{"compound": "(3 NH₂ + 1 NH₃) per 4 top Al atoms on AlN(0001)", "system": "reaction N-H* + HfCp2Me2 → N-Hf(C5H5)2Me* + CH4 (HfCp2Me2 = bis(cyclopentadienyl)dimethylhafnium), 1.00 nm² cell, gas at 10 Pa", "method": "transition-state theory on rev-vdW-DF2//r2SCAN+rVV10", "remark": "not checked against measurements; the polar slab has an unscreened field; with estimated vibrations", "EA (Arrhenius) for volatile product desorption at 250 °C [eV]": 0.19, "common logarithm of k_des in s⁻¹ for the volatile product at 250 °C": 12.3}